We ran band alignment (HSE06, as a correction to r2SCAN+rVV10) on the (0 0 1) surface of tetragonal MgHg4Te5 (space group I-4m2) and found that its HER driving force of conduction-band electrons at pH 7 from HSE06 is -0.45 eV, its VBM offset below the O₂/H₂O redox level at pH 7 (HSE06) is -0.18 eV and its limiting overpotential available for splitting neutral water on the most stable crystal face at the HSE06 level is -0.45 eV.